Within optB88-vdW//r2SCAN+rVV10, the reaction Mo(PhEt)(PhEt·H)* + H2 → MoH(PhEt)* + PhEt·H2 on amorphous SiO2 with 4.1 OH per nm², carrying the product of O-H* + Mo(PhEt)2 → O-Mo(PhEt)(PhEt·H)* (1.45 nm² of surface per supercell) (remark: not checked against measurements; a lower path may exist; one patch of a glass that a learned potential made; the precursor's own reaction is doubtful; the slab has a lower form) is found to have a surface reaction barrier starting from the adsorbed state of 0.85 eV and a transition-state energy relative to the separated reactants of 0.74 eV.
The etch step (*Ge)SiCl3 + HCl(g) → *GeH + SiCl4(g) (HCl breaking the last Si-Ge back bond; once the site has reacted with 2 Cl2; Ge in place of two of the site's Si neighbours) on Si(100)-(2×1) passivated with one Cl per dimer atom (two per dimer) (periodic surface cell, 1.18 nm² in area) was studied in HSE06-D3(BJ)//r2SCAN+rVV10 (remark: r2SCAN+rVV10 missed its lab check on barriers; a higher saddle may lie on the way; a lower path may exist; includes the strain of a crowded layer; other bonds change too), where its forward activation barrier from an intermediate state equals 2.45 eV, its transition-state energy relative to the separated reactants equals 0.65 eV and its reverse barrier height referenced to the adsorbed products equals 3.50 eV.